Computed values

aqueous cleavage of the Si-O bond of SiF-O at a corner of the prism Si6O9, on the edge between its two triangles, whose other corners bear H (a cluster model of SiO2) by acid hydrolysis with H3O⁺, microsolvated by 3 extra waters, 1 mol/L etchant, associative route; ωB97M-V/C-PCM//B3LYP-D4 (remark: this method missed its lab check; probably too high, as the hydronium must stay beside the bond); Gibbs free energy change from the separated reactants to the product complex at 25 °C: 52.3 kJ/mol
wet-etch cleavage of the Hf–O bond of Hf(OH)$_3$–OAl(OH)$_2$(H$_2$O) (doped/mixed HfO$_2$ cluster model) by H$_2$O$_2$(aq), O–O preserved, 3 additional explicit waters, etchant concentration 1 mol/L, via initial coordination of the entering group to the metal; ωB97M-V/SMD//B3LYP-D4 (remark: this method missed its lab check; includes the metal's uptake of water; the metal may hold too few waters; forms with a further bridge, which can be much lower, were left out); Gibbs free energy change from the separated reactants to the product complex at 25 °C: -76.5 kJ/mol